First-principles data

1. ZrHfC2 (Pmmn, orthorhombic): optB88-vdW DOS near E_F (about ±0.2 eV) 0.141 states/eV per atom
2. CuInTe2 (C2/m, monoclinic), ε_biax = +1% in the (100) plane: LDA (VWN) DOS near E_F (about ±0.2 eV) 0.665 states/eV per atom, average v_F 5.751 10⁵ m/s
3. LaFe2AsN (Cmcm, orthorhombic), ε_biax = -1% in the (100) plane: DFT (PBEsol) DOS near E_F (about ±0.2 eV) 0.593 states/eV per atom, strain energy 2.651 meV/atom, mean biaxial stress (tension positive) -3.120 GPa
4. rutile TaO2 (P42/mnm), -0.5% biaxial strain in the (001) plane: DFT-LDA DOS near E_F (about ±0.2 eV) 0.393 states/eV per atom
5. Be5Sc (P6/mmm, hexagonal), -1.5% (0001) biaxial strain, out-of-plane dimension fixed: r2SCAN meta-GGA DOS near E_F (about ±0.2 eV) 0.259 states/eV per atom, strain energy 4.428 meV/atom, mean biaxial stress (tension positive) -4.482 GPa
6. Fe3Cu3Sb2 (P-4m2): DFT (PBEsol) DOS near E_F (about ±0.2 eV) 0.743 states/eV per atom, spin polarization P close to the Fermi level -52.57 %, max. atomic spin moment m_s 2.493 μ_B
7. Au2AsCl (R3m, rhombohedral): PBEsol+D4 DOS near E_F (about ±0.2 eV) 0.311 states/eV per atom, average v_F 5.264 10⁵ m/s
8. LiAlPtSn (F-43m, cubic): DFT (PBEsol) DOS near E_F (about ±0.2 eV) 0.240 states/eV per atom, average v_F 7.158 10⁵ m/s, G_H 21.82 GPa, E_VRH 61.33 GPa, elastic tensor component C11 124.0 GPa, elastic tensor component C12 100.4 GPa
9. AuCu3-type ThSn3: AM05+SOC (remark: doubtful) DOS near E_F (about ±0.2 eV) 0.814 states/eV per atom, average v_F 5.228 10⁵ m/s
10. Nb3W4 (Cm, monoclinic), under +4.5% shear between [010] and [001]: DFT (PBE) (remark: doubtful: the differences between the cells may be largely numerical noise or rounding) DOS near E_F (about ±0.2 eV) 0.554 states/eV per atom
11. MgSc2V2Cd (Cmmm), +0.8% biaxial strain in the (001) plane: DFT (PBEsol) DOS near E_F (about ±0.2 eV) 0.655 states/eV per atom, strain energy 0.429 meV/atom, mean biaxial stress (tension positive) 0.568 GPa
12. Fe4CoNi (Pm, monoclinic), under +4.5% shear between [100] and [010]: DFT (PBEsol) DOS near E_F (about ±0.2 eV) 0.939 states/eV per atom, spin polarization P close to the Fermi level -33.63 %, max. atomic spin moment m_s 2.518 μ_B, strain energy 5.344 meV/atom, shear stress τ 3.446 GPa